Simulation summary

BaLaNO (R3m), (11-20) surface, 11.3 Å film; HISS; calculated bandgap energy: 1.8 eV
Sc2Ir6B (Fm-3m), (111) surface, 18.4 Å film; LDA; calculated bandgap energy: 0.0 eV
Ta$_{2}$WMn (#225); HSE06; calculated bandgap energy: 0.0 eV
WPdSi (#62); SCAN+rVV10 (remark: doubtful: it relaxed to a cell whose proportions differ from the given one's by over 8%); calculated bandgap energy: 0.0 eV
(010) Li$_{3}$OsO$_{4}$ surface (#12), 7.2 Å thick layer; HSE06 (remark: not the ground state); calculated bandgap energy: 0.0 eV
Mg$_{2}$Zn$_{3}$STe$_{4}$ (#160); HSE06; calculated bandgap energy: 2.1 eV
Nb$_{6}$ZrV$_{2}$Cr$_{3}$ (#65); LDA; calculated bandgap energy: 0.0 eV
(010) Cs$_{4}$RhO$_{4}$ surface (#12), 13.2 Å thick layer; mBEEF; calculated bandgap energy: 0.9 eV
(11$\bar{2}$0) Co$_{4}$PdNi surface (#187), 3.8 Å thick layer; WC; calculated bandgap energy: 0.0 eV
CoPt$_{2}$Ni, film with its surfaces parallel to the (100) planes, thickness ≈ 9 Å, indexed as {110} in the underlying tetragonal cell, Ru substituted for the outermost Pt; HISS; calculated bandgap energy: 0.0 eV
(010) orthorhombic AgInSe$_{2}$ surface, 8.5 Å thick layer; HSEsol; calculated bandgap energy: 1.9 eV; vs expt.: bulk AgInSe2 (chalcopyrite, I-42d): band gap 1.24 eV
Ga2Al3PAs4 (Imm2), (010) surface, 8.0 Å film; HSE06; calculated bandgap energy: 1.8 eV
(11$\bar{2}$0) Fe$_{3}$Co$_{5}$ surface (#156), 4.9 Å thick layer; HSE06; calculated bandgap energy: 0.0 eV
Ag4Al (I4/m), (101) surface, 10.2 Å film; BLYP; calculated bandgap energy: 0.0 eV
La$_{3}$AuO$_{6}$ (#10); HSE12; calculated bandgap energy: 3.8 eV
AuInTe$_{2}$ (#49), isolated sheet, 1L nanosheet; HISS; calculated bandgap energy: 2.7 eV
(110) Pd$_{3}$InSn$_{2}$ surface (#63), 12.2 Å thick layer; HSE06; calculated bandgap energy: 0.0 eV
(010) YSc$_{2}$Hf$_{3}$N$_{6}$ surface (#12), 14.4 Å thick layer; BEEF-vdW; calculated bandgap energy: 0.0 eV
Zr2Co3Al (P63/mmc); HSE06; calculated bandgap energy: 0.0 eV
(100) Sc$_{2}$In$_{3}$ surface (#83), 10.6 Å thick layer; HSE06; calculated bandgap energy: 0.0 eV
(101) Ag$_{3}$Cu surface (#129), 8.4 Å thick layer; HSE06; calculated bandgap energy: 0.0 eV
(100) ScGeSe surface (#129), 5.5 Å thick layer; r2SCAN; calculated bandgap energy: 0.0 eV
Ni$_{4}$Cu$_{4}$Zn (#139); HSE06; calculated bandgap energy: 0.0 eV
(101) La$_{2}$Rh$_{2}$Pd surface (#127), 12.0 Å thick layer; HISS; calculated bandgap energy: 0.0 eV